First-principles data

Task: estimate the r²SCAN result for Hg2ReF6 (mercury rhenium fluoride) (space group P-31m).
Answer: paramagnetic Curie–Weiss temperature 27 K

Q: What does r2SCAN+rVV10 give for CuS(0001) with a TaSb2(10-1) overlayer?
A: The work of separation (WoS) is 0.53 J m⁻², the shortest distance across the interface is 2.58 Å and the contact potential difference is -0.75 eV.

Task: estimate the r²SCAN result for the Mn-Rh-Cu-Au compound MnRhCuAu (space group I-4m2).
Answer: Au quadrupolar coupling constant C_Q (absolute value) 237 MHz and max. NQR freq. (Au) 118 MHz

Task: estimate the r²SCAN result for the Ni-Pd-Pt compound NiPd2Pt9 (space group P4/mmm).
Answer: magnitude of the spin contribution to the nickel magnetic moment in the presence of SOC 1.16 μ_B